First-principles data

CoFeBP metallic glass (atomic ratio Co:Fe:B:P = 58:5:12:25) was studied in r²SCAN (remark: a learned potential made the glass), where its harmonic heat capacity (500 K) equals 0.510 J/(g K) and its harmonic heat capacity (600 K) equals 0.520 J/(g K).

Within r2SCAN+rVV10, a-Zn–W–Ge–O (24 at.% Zn, 7.8 at.% W, 7 at.% Ge and 61.2 at.% O) (remark: a learned potential made the glass) is found to have a harmonic heat capacity (500 K) of 0.494 J/(g K) and a harmonic heat capacity (600 K) of 0.510 J/(g K).

Within r2SCAN+rVV10, a-Zr–Ge–Te–O (22.3 at.% Zr, 1.7 at.% Ge, 9.3 at.% Te and 66.7 at.% O) (remark: a learned potential made the glass) is found to have a harmonic heat capacity (100 K) of 0.181 J/(g K), a harmonic heat capacity (150 K) of 0.272 J/(g K), a harmonic heat capacity (200 K) of 0.342 J/(g K), a harmonic heat capacity (250 K) of 0.394 J/(g K), a harmonic heat capacity (300 K) of 0.431 J/(g K) and a harmonic heat capacity (400 K) of 0.479 J/(g K).

amorphous Hf71La23Al6 oxynitride with 36% N was studied in r2SCAN+rVV10 (remark: a learned potential made the glass), where its harmonic heat capacity (100 K) equals 0.123 J/(g K), its harmonic heat capacity (150 K) equals 0.175 J/(g K), its harmonic heat capacity (200 K) equals 0.216 J/(g K), its harmonic heat capacity (250 K) equals 0.246 J/(g K), its harmonic heat capacity (300 K) equals 0.269 J/(g K) and its harmonic heat capacity (400 K) equals 0.297 J/(g K).

Within r2SCAN+rVV10, a-Te–O–W–Zr (21.6 at.% Te, 69.2 at.% O, 7.7 at.% W and 1.5 at.% Zr) (remark: a learned potential made the glass) is found to have a harmonic heat capacity (500 K) of 0.411 J/(g K) and a harmonic heat capacity (600 K) of 0.424 J/(g K).

Within r2SCAN+rVV10, amorphous Zr91Ta9 oxide (remark: a learned potential made the glass) is found to have a harmonic heat capacity (100 K) of 0.167 J/(g K), a harmonic heat capacity (150 K) of 0.264 J/(g K), a harmonic heat capacity (200 K) of 0.339 J/(g K), a harmonic heat capacity (250 K) of 0.395 J/(g K), a harmonic heat capacity (300 K) of 0.435 J/(g K) and a harmonic heat capacity (400 K) of 0.485 J/(g K).

Within r2SCAN+rVV10, a-SbTe (atomic ratio Sb:Te = 52:48) (remark: a learned potential made the glass) is found to have a harmonic heat capacity (500 K) of 0.199 J/(g K) and a harmonic heat capacity (600 K) of 0.199 J/(g K).

Within r2SCAN+rVV10, a-GeAsSe (atomic ratio Ge:As:Se = 31:19:50) (remark: a learned potential made the glass) is found to have a harmonic heat capacity (500 K) of 0.321 J/(g K) and a harmonic heat capacity (600 K) of 0.323 J/(g K).